LaFeNi3Cu (P-6m2) by r2SCAN → interband ε2 at 0.5 eV 43, interband ε2 at 0.75 eV 51, interband ε2 at 1 eV 42, interband ε2 at 1.25 eV 39, interband ε2 at 1.5 eV 33, interband ε2 at 2 eV 23
CrRh3Ir2 (No. 11) by r2SCAN → Vzz at the Cr nucleus 1.15 ×10²¹ V/m², EFG asymmetry (Cr) 0.28, magnitude of e²qQ/h at the Cr site 4.18 MHz, highest zero-field quadrupole resonance frequency of the Cr nuclei 2.12 MHz
Sr8PtSi2O14 (C2) by r2SCAN → average atomic basin volume of strontium from Bader analysis 16.6 Å3, average atomic basin volume of platinum from Bader analysis 12.2 Å3, average atomic basin volume of silicon from Bader analysis 2.7 Å3, average atomic basin volume of oxygen from Bader analysis 15.3 Å3
Sc6PTe5 (No. 12) by r2SCAN → ΔHf -1.4 eV per atom
Ba8CuN2 (No. 12) by r2SCAN+rVV10 → V/N 51 Å^3/atom
Ca6Zn16N (No. 229) by r2SCAN → n(Zn 3d) per atom summed over filled states 10, DOS-weighted average of E − EF over occupied Zn 3d states -7.56 eV, n(N 2p) per atom summed over filled states 4.9, DOS-weighted average of E − EF over occupied N 2p states -2.41 eV
Nd2MgCu2 (P4/mbm) by r2SCAN → PDOS(EF) of neodymium 5d orbitals per eV per atom of Nd 1.51, PDOS(EF) of copper 3d orbitals per eV per atom of Cu 0.081
Ti6AgBi (No. 38) by r2SCAN → V/N 18 Å^3/atom
Sr3Ca3Ru4O14 (No. 1) by r2SCAN → mean Bader charge on strontium atoms 1.61 e, mean Bader charge on calcium atoms 1.59 e, mean Bader charge on ruthenium atoms 1.82 e, mean Bader charge on oxygen atoms -1.21 e
XeF3 (No. 14) by r2SCAN shifted to the HSE06 gap+SOC → absorption threshold for vertical transitions at α = 1 μm⁻¹ 4.42 eV, calculated absorption onset energy minus bandgap 0.10 eV, absorption threshold for vertical transitions at α = 10 μm⁻¹ 5.90 eV, coefficient of direct absorption for 589 nm light 0.00 per μm, ideal PCE at 0.5 μm absorber thickness (direct transitions only) 0.0 %
NaMn2AsO6 (No. 146) by HSE06 → calculated smallest direct gap 2.29 eV
AgClF2 (No. 2) by r2SCAN+rVV10 → energy separation to the next valence band of the same spin 0.02 eV
Sc6FeS2 (No. 189) by r2SCAN → Fe magnetic moment 2.13 μ_B
Y4C (No. 164) by r2SCAN → real dielectric function ε1(633 nm) 5.6, imaginary part of the dielectric function at 633 nm 15
AuTi4N2S (No. 187) by r2SCAN → elastic tensor component C11 301 GPa, elastic tensor component C12 126 GPa, elastic tensor component C13 130 GPa, elastic tensor component C33 342 GPa, elastic tensor component C44 93.0 GPa
PtIn4Ga (No. 141) by r2SCAN → avg. Im ε_inter for λ from 800 to 2500 nm 34
Rb2HgV2O7 (R-3m) by r2SCAN shifted to the HSE06 gap → absorption threshold for vertical transitions at α = 1 μm⁻¹ 4.89 eV, calculated absorption onset energy minus bandgap 0.34 eV, absorption threshold for vertical transitions at α = 10 μm⁻¹ 5.10 eV, coefficient of direct absorption for 589 nm light 0.00 per μm, ideal PCE at 0.5 μm absorber thickness (direct transitions only) 0.0 %
Co3NiAs12 (R-3) by r2SCAN → μ0M 0.026 T, spin polarization at the Fermi level 21 %
SrPdCr2O8 (No. 147) by r2SCAN → average spin moment per Pd atom including induced moments 2 μ_B
NiPt3 (No. 62) by r2SCAN → electronic density of states at the Fermi level N(EF) 0.95 per eV per atom
KLi2AsO4 (I-42m) by r2SCAN → effective mass of holes in the a–b plane 4.2 mₑ, hole effective mass along the c axis 8.0 mₑ
Sc2Pd5In (No. 55) by r2SCAN → mean Bader charge on scandium atoms 1.66 e, mean Bader charge on palladium atoms -0.73 e, mean Bader charge on indium atoms 0.34 e
KCo2As2 (No. 139) by r2SCAN → Vzz at the K nucleus -1.42 ×10²¹ V/m², EFG asymmetry (K) 0.00, magnitude of e²qQ/h at the K site 2.07 MHz, highest zero-field quadrupole resonance frequency of the K nuclei 1.03 MHz, Vzz at the Co nucleus -1.06 ×10²¹ V/m², EFG asymmetry (Co) 0.00
Sc2TiRh3 (Cmmm) by r2SCAN → Vzz at the Sc nucleus -0.60 ×10²¹ V/m², EFG asymmetry (Sc) 0.96, magnitude of e²qQ/h at the Sc site 3.20 MHz, highest zero-field quadrupole resonance frequency of the Sc nuclei 0.617 MHz, Vzz at the Ti nucleus 0.88 ×10²¹ V/m², EFG asymmetry (Ti) 0.03
BaYGa3O7 (No. 35) by r2SCAN → mean Bader charge on barium atoms 1.63 e, mean Bader charge on yttrium atoms 2.30 e, mean Bader charge on gallium atoms 1.89 e, mean Bader charge on oxygen atoms -1.37 e
CuGeSiP3 (No. 8) by r2SCAN → Pugh's ratio B/G 1.61, longitudinal sound velocity 6.80 km/s, shear-wave speed cs 3.96 km/s, average acoustic velocity 4.40 km/s, Debye temperature (ΘD) 495 K, amorphous limit of the lattice thermal conductivity 1.2 W m⁻¹ K⁻¹
LiMn3(HSeO3)6(SeO3)2 (R-3) by r2SCAN+U → n(Mn 3d) per atom summed over filled states 4.9, DOS-weighted average of E − E_VBM over occupied Mn 3d states -3.32 eV, n(H 1s) per atom summed over filled states 0.4, DOS-weighted average of E − E_VBM over occupied H 1s states -6.87 eV, n(Se 4p) per atom summed over filled states 2.1, DOS-weighted average of E − E_VBM over occupied Se 4p states -5.19 eV
Ca2Pt2In3Ge (Cm) by r2SCAN → Vzz at the Ge nucleus 7.91 ×10²¹ V/m², EFG asymmetry (Ge) 0.54, magnitude of e²qQ/h at the Ge site 37.5 MHz, highest zero-field quadrupole resonance frequency of the Ge nuclei 6.10 MHz
α-Tl2Te2O5 by r2SCAN+rVV10 → calculated smallest direct gap 2.88 eV, calculated band gap with SOC 2.69 eV
AgMnF5 (No. 15) by r2SCAN+U → average atomic basin volume of silver from Bader analysis 17.3 Å3, average atomic basin volume of manganese from Bader analysis 6.7 Å3, average atomic basin volume of fluorine from Bader analysis 14.7 Å3
Hf3Zr3IrSb2 (No. 189) by r2SCAN → CIE 1976 lightness 78, color coordinate a* -1, CIELAB yellow-blue coordinate b* 4, chroma in the CIE L*a*b* colour space 5
PbYIO6 (No. 163) by r2SCAN → energy above the convex hull 37 meV/atom, cohesive energy (E_coh) 4.36 eV per atom, theoretical density 6.20 g cm⁻³, E_form (SOC) -1.507 eV per atom